According to r2SCAN+rVV10//rev-vdW-DF2, the bond-breaking step that turns adsorbed CH3O into adsorbed CH3 plus oxygen adatom on Co/Si-terminated CoSi(100) (remark: not checked against measurements; the energy of spin polarization is rev-vdW-DF2's; the slab's lower magnetic state isn't used) has a reaction energy for separately adsorbed reactants and products of -0.50 eV.
According to rev-vdW-DF2, the bond scission of adsorbed Al(CH3)3I that gives Al(CH3)3* and I* on molybdenum (110) (remark: this method puts whole depositions too far uphill; an adsorbate has partly split; a pose with a barely broken bond is lower) has a reaction energy for separately adsorbed reactants and products of -1.24 eV.
At the rev-vdW-DF2 level, the reaction SiI3CH2CHCH2* → CH2CHCH2* + SiI3* on Si-terminated IrSi(011) (axes b < a < c) (remark: not checked against measurements) shows a reaction energy for separately adsorbed reactants and products of -1.44 eV.
At the rev-vdW-DF2 level, the surface reaction NH_ad → H_ad + N_ad on Rh(111) in the presence of 7.9 coadsorbed NH per nm² (surface cell area 1.01 nm²) (remark: not checked against measurements) shows a reaction energy for separately adsorbed reactants and products of 0.28 eV.
According to optB88-vdW//rev-vdW-DF2, the bond scission of adsorbed RuF5 that gives RuF4* and F* on ruthenium (0001) (remark: this method puts whole depositions too far uphill) has a reaction energy for separately adsorbed reactants and products of -0.43 eV.
At the RPBE//rev-vdW-DF2 level, the reaction IrF6* + AlH3* → IrF5* + AlH3F* on Ir(111) (remark: this method puts whole depositions too far uphill; a bond is so stretched that an adsorbate may be little more than its pieces) shows a reaction energy for separately adsorbed reactants and products of -2.72 eV.
At the r2SCAN+rVV10 level, the reaction O-H* + RuCp2 → O-Ru(C5H5)* + CpH (RuCp2 = bis(cyclopentadienyl)ruthenium) on amorphous SiO2 film surface with an areal OH density of 4.1/nm² (1.45 nm² supercell) (remark: not checked against measurements; includes a surface proton's move; one patch of a glass that a learned potential made; the reference surface relaxed to a lower form; the slab has a lower form) shows a reaction energy with the products still adsorbed, referenced to the separated reactants of 0.50 eV, an overall reaction energy, separated reactants to separated products of 1.61 eV and a gaseous product desorption energy of 1.11 eV.
According to optB88-vdW//r2SCAN+rVV10, the reaction [C2F3O2]* + Hf(NMe2)4 → NMe2* + [C2F3O2]Hf(NMe2)3 (Hf(NMe2)4 = tetrakis(dimethylamido)hafnium) at a full inhibitor layer of CF3COOH (bound by CF3COOH + NH2* → C2O2F3* + NH3; 3.4 per nm²) on amorphous Si3N4 with surface densities of 4.3 NH2 and 4.3 NH per nm² (1.16 nm² supercell) (remark: not checked against measurements; its edge-sharing tetrahedra may be unusually reactive; one patch of a glass that a learned potential made; the slab has a lower form) has a reaction energy with the products still adsorbed, referenced to the separated reactants of -1.72 eV and an overall reaction energy, separated reactants to separated products of -0.96 eV.